DFT results

Formula	Case	Method	Remark	Result
bare wurtzite ZnO(10-10)	ordered monolayer of the thiol C4H10S (R-SH → RS* + H*, R = butyl, H* on a surface anion), 3.98 molecules per nm², 2 per cell	rev-vdW-DF2	this kind of calculation missed its lab check; such changes were mostly too negative	work function shift ΔΦ on coating (vacuum-level step, excluding band bending) -0.70 eV
the gas-phase ligand exchange TaF5 + Zn(C2H5)2 → Ta(C2H5)F4 + Zn(C2H5)F	-	ωB97M-V//ωB97X-D3(BJ)	not checked against measurements	ΔrH(298 K) 43.0 kJ mol⁻¹; ΔG_rxn (100 °C, 1 bar) 40.0 kJ mol⁻¹; ΔG_rxn (200 °C, 1 bar) 38.9 kJ mol⁻¹; ΔG_rxn (300 °C, 1 bar) 37.8 kJ mol⁻¹; ΔG_rxn (400 °C, 1 bar) 36.6 kJ mol⁻¹